Simulation summary

LAK on r2SCAN geometries predicts that a Ga atom (bonded to 4 O; 3.01 Å from the defect) at an O vacancy holding one H (charge +1; as H on metal; the missing O was bonded to 2 Ga and 1 Zn; nearest metals Ga at 1.7 Å, Zn at 2.2 Å, Ga at 2.9 Å, Ga at 3.0 Å and Zn at 3.3 Å) in amorphous In-Ga-Zn oxide (In:Ga:Zn = 1:2:1) (remark: such values missed their lab check; a learned potential made the glass; includes a lasting rearrangement of the glass) has a quadrupole coupling C_Q of ⁷¹Ga of -20.3 MHz. LAK on r2SCAN geometries predicts that a Ga atom (bonded to 4 O; 2.99 Å from the defect) at an O vacancy (charge +2; the missing O was bonded to 3 Zn; nearest metals Zn at 1.8 Å, Zn at 1.9 Å, Ga at 3.0 Å, Ga at 3.1 Å and Ga at 3.2 Å) in a-GaZnO (Ga:Zn = 1:2) (remark: such values missed their lab check; a learned potential made the glass; includes a lasting rearrangement of the glass) has a quadrupole coupling C_Q of ⁷¹Ga of 26.1 MHz. r2SCAN meta-GGA predicts that a Ga atom (bonded to 4 O; 2.78 Å from the defect) at an O vacancy holding one H (charge -1; as H on metal; the missing O was bonded to 3 In and 1 Ga; nearest metals Ga at 2.0 Å, In at 2.3 Å, In at 2.3 Å, In at 2.4 Å and Ga at 2.8 Å) in amorphous In-Ga-Zn oxide (In:Ga:Zn = 2:3:1) (remark: such values missed their lab check; a learned potential made the glass; it may ionize in a larger cell; metals trap two of the electrons, and in HSE06 such forms are almost never as stable as charge +1; includes a lasting rearrangement of the glass) has a quadrupole coupling C_Q of ⁷¹Ga of -11.9 MHz and a field-gradient asymmetry η of 0.59. LAK on r2SCAN geometries gives a Ga atom (bonded to 4 O; 3.68 Å from the defect) at interstitial H (charge -1; as H on metal; nearest metals Ga at 1.6 Å, Ga at 2.0 Å, Ga at 3.1 Å, Ga at 3.6 Å and Ga at 3.6 Å) in amorphous Ga2O3 (remark: such values missed their lab check; a learned potential made the glass; usually not the lowest form at this charge) a quadrupole coupling C_Q of ⁷¹Ga of -17.8 MHz. LAK on r2SCAN geometries predicts that a Ga atom (bonded to 4 O; 3.91 Å from the defect) at interstitial H (charge +1; as a hydroxyl; nearest metals Ga at 2.4 Å, Zn at 2.6 Å, Zn at 2.6 Å, Ga at 2.8 Å and Zn at 3.1 Å) in amorphous indium gallium zinc oxide with an atomic ratio of In:Ga:Zn = 1:3:6 (remark: such values missed their lab check; a learned potential made the glass) has a quadrupole coupling C_Q of ⁷¹Ga of -13.2 MHz. HSE06 on r2SCAN geometries gives a Ga atom (bonded to 5 O; 2.49 Å from the defect) at an O vacancy with two H 4.2 and 7.2 Å away (charge +2; as one H on metal and a hydroxyl; the missing O was bonded to 3 Ga; the metals nearest to the vacant site are Ga at 1.9 Å, Ga at 2.2 Å, Ga at 2.3 Å, Ga at 3.0 Å and Ga at 3.0 Å) in a-InGaO (In:Ga = 1:5) (remark: such values missed their lab check; a learned potential made the glass) a quadrupole coupling C_Q of ⁷¹Ga of -36.0 MHz. LAK on r2SCAN geometries predicts that a Ga atom (neighbours O at 1.88, 1.91, 1.98 and 1.99 Å; H at 1.69 Å; nearest metal Ga at 2.89 Å; 1.69 Å from the defect) at an O vacancy with one H 4.3 Å away (charge -1; as H on metal; the missing O was bonded to 1 In and 2 Ga; the metals nearest to the vacant site are Ga at 1.6 Å, Ga at 1.7 Å, In at 1.8 Å, Ga at 2.7 Å and Ga at 4.2 Å) in a-InGaO (In:Ga = 1:1) (remark: such values missed their lab check; a learned potential made the glass; metals trap two of the electrons, and in HSE06 such forms are almost never as stable as charge +1) has a quadrupole coupling C_Q of ⁷¹Ga of 20.0 MHz and a field-gradient asymmetry η of 0.84. LAK on r2SCAN geometries predicts that a Ga atom (bonded to 5 O; 1.92 Å from the defect) at an O vacancy (charge +2; the missing O was bonded to 3 Ga; nearest metals Ga at 1.9 Å, Ga at 2.2 Å, Ga at 2.3 Å, Ga at 3.0 Å and Ga at 3.5 Å) in amorphous Ga-Zn oxide (Ga:Zn = 5:1) (remark: such values missed their lab check; a learned potential made the glass; the sign means little, as η is near 1) has a quadrupole coupling C_Q of ⁷¹Ga of 15.1 MHz. HSE06 on r2SCAN geometries predicts that a Ga atom (bonded to 4 O at 1.82 to 1.86 Å) (the 4th highest in coupling of 4 such) in a-GaZnO (Ga:Zn = 2:1) (non-defective cell, melt-quench realization 8) (remark: such values missed their lab check; a learned potential made the glass) has a quadrupole coupling C_Q of ⁷¹Ga of -15.4 MHz. HSE06 on r2SCAN geometries predicts that a Ga atom (bonded to 5 O; 3.35 Å from the defect) at interstitial H (charge -1; as H on metal; nearest metals In at 1.8 Å, In at 2.0 Å, Ga at 2.4 Å, Ga at 3.3 Å and Ga at 3.6 Å) in a-InGaO (In:Ga = 2:1) (remark: such values missed their lab check; a learned potential made the glass; usually not the lowest form at this charge) has a quadrupole coupling C_Q of ⁷¹Ga of 18.0 MHz. r2SCAN meta-GGA gives a Ga atom (with a share of the trapped electrons; neighbours O at 1.88, 1.92 and 1.99 Å; nearest metal Zn at 2.55 Å; 1.58 Å from the defect) at an O vacancy with one H 3.1 Å away (charge -1; as H on metal; the missing O was bonded to 1 Ga and 2 Zn; the metals nearest to the vacant site are Zn at 1.6 Å, Ga at 1.6 Å, Zn at 2.2 Å, Zn at 2.6 Å and In at 3.3 Å) in amorphous indium gallium zinc oxide with an atomic ratio of In:Ga:Zn = 2:1:1 (remark: such values missed their lab check; a learned potential made the glass; the structure isn't a minimum in HSE06; it may ionize in a larger cell; metals trap two of the electrons, and in HSE06 such forms are almost never as stable as charge +1) a quadrupole coupling C_Q of ⁷¹Ga of -19.1 MHz and a field-gradient asymmetry η of 0.83. HSE06 on r2SCAN geometries gives a Ga atom (bonded to 4 O; 3.13 Å from the defect) at an O vacancy with one H 3.8 Å away (charge -1; as H on metal; the missing O was bonded to 1 In, 1 Ga and 2 Zn; the metals nearest to the vacant site are Zn at 1.6 Å, In at 1.6 Å, Zn at 2.1 Å, Zn at 2.4 Å and Ga at 2.9 Å) in amorphous indium gallium zinc oxide with an atomic ratio of In:Ga:Zn = 1:1:4 (remark: such values missed their lab check; a learned potential made the glass; it may ionize in a larger cell; metals trap two of the electrons, and in HSE06 such forms are almost never as stable as charge +1) a quadrupole coupling C_Q of ⁷¹Ga of 8.0 MHz. HSE06 on r2SCAN geometries predicts that a Ga atom (bonded to 4 O; 3.77 Å from the defect) at interstitial H (charge +1; as a hydroxyl; nearest metals Zn at 2.3 Å, Zn at 2.4 Å, Zn at 2.4 Å, Zn at 2.6 Å and Ga at 3.6 Å) in a-GaZnO (Ga:Zn = 1:1) (remark: such values missed their lab check; a learned potential made the glass) has a quadrupole coupling C_Q of ⁷¹Ga of 7.0 MHz. LAK on r2SCAN geometries gives a Ga atom (bonded to 5 O; 3.60 Å from the defect) at an O vacancy (charge +2; the missing O was bonded to 2 In and 1 Ga; nearest metals In at 1.6 Å, Ga at 2.6 Å, In at 2.6 Å, Ga at 3.1 Å and Ga at 3.6 Å) in amorphous In-Ga oxide (In:Ga = 1:2) (remark: such values missed their lab check; a learned potential made the glass; includes a lasting rearrangement of the glass) a quadrupole coupling C_Q of ⁷¹Ga of -11.6 MHz. LAK on r2SCAN geometries gives a Ga atom (bonded to 4 O; to 5 O without the defect; 3.75 Å from the defect) at interstitial H (charge -1; as H on metal; nearest metals In at 1.8 Å, In at 2.1 Å, Zn at 3.0 Å, In at 3.1 Å and In at 3.4 Å) in amorphous In-Ga-Zn oxide (In:Ga:Zn = 4:1:1) (remark: such values missed their lab check; a learned potential made the glass; usually not the lowest form at this charge) a quadrupole coupling C_Q of ⁷¹Ga of 22.6 MHz. r2SCAN meta-GGA predicts that a Ga atom (bonded to 4 O and 1 H; to 4 O without the defect; 1.86 Å from the defect) at interstitial H (charge -1; as H on metal; nearest metals In at 1.9 Å, Ga at 1.9 Å, Zn at 2.6 Å, Ga at 2.8 Å and Zn at 3.1 Å) in amorphous indium gallium zinc oxide with an atomic ratio of In:Ga:Zn = 1:4:1 (remark: such values missed their lab check; a learned potential made the glass; usually not the lowest form at this charge; includes a lasting rearrangement of the glass; the sign means little, as η is near 1) has a quadrupole coupling C_Q of ⁷¹Ga of -12.6 MHz and a field-gradient asymmetry η of 0.90. HSE06 on r2SCAN geometries predicts that a Ga atom (bonded to 4 O at 1.80 to 1.93 Å) in amorphous indium gallium zinc oxide with an atomic ratio of In:Ga:Zn = 1:3:2 (non-defective cell, melt-quench realization 6) (remark: such values missed their lab check; a learned potential made the glass) has a quadrupole coupling C_Q of ⁷¹Ga of -21.0 MHz. HSE06 on r2SCAN geometries predicts that a Ga atom (bonded to 5 O; 3.39 Å from the defect) at an O vacancy (charge +2; the missing O was bonded to 3 In and 1 Zn; nearest metals In at 2.3 Å, In at 2.3 Å, In at 2.4 Å, Zn at 2.8 Å and Zn at 3.3 Å) in amorphous In-Ga-Zn oxide (In:Ga:Zn = 2:1:3) (remark: such values missed their lab check; a learned potential made the glass) has a quadrupole coupling C_Q of ⁷¹Ga of 9.4 MHz. HSE06 on r2SCAN geometries predicts that a Ga atom (bonded to 5 O at 1.83 to 2.29 Å) in amorphous indium gallium zinc oxide with an atomic ratio of In:Ga:Zn = 1:1:2 (non-defective cell, melt-quench realization 8) (remark: such values missed their lab check; a learned potential made the glass) has a quadrupole coupling C_Q of ⁷¹Ga of 17.6 MHz.